Computed values

When the Ti-Ru-Ir-Al compound TiRuIrAl in P4mm (+3.6% biaxial strain in the (110) plane, other dimensions held) is calculated with PBE, the total energy per atom referenced to zero strain is 53.78 meV/atom and the mean biaxial stress (tension positive) is 15.41 GPa.
When InGaAsSb in Pmm2 (+1.5% biaxial strain in the (010) plane, other dimensions held) is calculated with r2SCAN, the total energy per atom referenced to zero strain is 4.901 meV/atom and the mean biaxial stress (tension positive) is 1.832 GPa.
We ran revPBE on WMoSi4 (tungsten molybdenum silicide) in P2 (+1.5% biaxial strain in the (001) plane) (remark: doubtful: it includes the strain energy of another functional's geometry) and found that its total energy per atom referenced to zero strain is -3.388 meV/atom.
When Na2ZnSiO4 in Pc (-1.2% biaxial strain in the (001) plane) is calculated with MACE-MPA-0 (machine-learned potential), the total energy per atom referenced to zero strain is 0.943 meV/atom and the mean biaxial stress (tension positive) is -0.941 GPa.
We ran LDA on Cs2AgYCl6 (cesium silver yttrium chloride) in Fm-3m (+2% biaxial strain in the (001) plane, other dimensions held) and found that its total energy per atom referenced to zero strain is 5.616 meV/atom and its mean biaxial stress (tension positive) is 1.486 GPa.
We ran SevenNet-l3i5 (machine-learned potential) on InAlPAs in Pmm2 (-4.5% biaxial strain in the (001) plane) and found that its total energy per atom referenced to zero strain is 30.84 meV/atom and its mean biaxial stress (tension positive) is -4.472 GPa.
We ran PBE on ZrSi4GeN8 in I-4 (+0.8% biaxial strain in the (001) plane) and found that its total energy per atom referenced to zero strain is 1.036 meV/atom and its mean biaxial stress (tension positive) is 1.884 GPa.
We ran MACE-MPA-0 (machine-learned potential) on Pb4Sn3Se7 (lead tin selenide) in R-3m (-2% biaxial strain in the (0001) plane) and found that its total energy per atom referenced to zero strain is 3.990 meV/atom and its mean biaxial stress (tension positive) is -1.099 GPa.
When Hf2NbVN4 (hafnium niobium vanadium nitride) in C2/m (+1.6% uniaxial strain along [010]) is calculated with SevenNet-l3i5 (machine-learned potential), the total energy per atom referenced to zero strain is 2.061 meV/atom and the axial stress under uniaxial loading (tensile positive) is 3.847 GPa.
We ran PBEsol on the Fe-Co-Pt compound Fe3Co3Pt2 in Pmmm (+2.25% uniaxial strain along [100], other dimensions held) (remark: doubtful) and found that its total energy per atom referenced to zero strain is 4.726 meV/atom and its axial stress under uniaxial loading (tensile positive) is 6.622 GPa.
When Al4Se3S in P3m1 (-1.5% biaxial strain in the (0001) plane) is calculated with PBE+D3(BJ), the total energy per atom referenced to zero strain is 4.429 meV/atom and the mean biaxial stress (tension positive) is -1.881 GPa.
We ran RPBE on InGaAlP3 (indium gallium aluminum phosphide) in P3m1 (-3% biaxial strain in the (0001) plane) and found that its total energy per atom referenced to zero strain is 21.11 meV/atom and its mean biaxial stress (tension positive) is -5.017 GPa.